Computed values

compound, symmetry, case, theory, result
Al4N2PAs, No. 6, -, GGA-PBEsol, atomic volume 15.4 Å^3/atom
Pb8SeTe7, C2/m, +0.8% uniaxial strain along [010], GGA-PBE, lattice parameter a 30.16 angstrom; lattice parameter b 4.650 angstrom; length of lattice vector c 7.978 angstrom; mass per unit volume 7.837 g/cm^3; average nearest-neighbor distance 3.236 angstrom; shortest bond length from Pb to its first coordination sphere 3.155 angstrom